Simulation summary

In2Te (P-3m1), (0001) surface, 11.0 Å thin film
functional: GGA-PBEsol
DOS near E_F (about ±0.2 eV): 0.422 states/eV per atom

CHf2N3Nb2 (P2/m), (110) surface, 13.3 Å thin film
functional: HISS
DOS near E_F (about ±0.2 eV): 0.250 states/eV per atom

BaCu2Sb2 (P4/nmm)
functional: r²SCAN
DOS near E_F (about ±0.2 eV): 0.344 states/eV per atom

BaPtPdIn2 (P4/nmm)
functional: r²SCAN
remark: doubtful
DOS near E_F (about ±0.2 eV): 0.602 states/eV per atom

Mo3Nb2Ti (Amm2), (010) surface, 4.6 Å thin film
functional: GGA-PBEsol
DOS near E_F (about ±0.2 eV): 1.319 states/eV per atom

Rh3Ru4 (P63/m), (0001) surface, 10.7 Å thin film
functional: LDA
DOS near E_F (about ±0.2 eV): 1.353 states/eV per atom

HfNb2VC4 (I4/mmm), (100) surface, 6.6 Å film
functional: GGA-PBEsol
DOS near E_F (about ±0.2 eV): 0.398 states/eV per atom

Co4FePt5 (Pmmm), (110) surface, 8.6 Å thin film
functional: HSE
DOS near E_F (about ±0.2 eV): 0.301 states/eV per atom
spin polarization around the Fermi energy: -13.90 %
largest single-site spin moment (m_max): 3.674 Bohr magnetons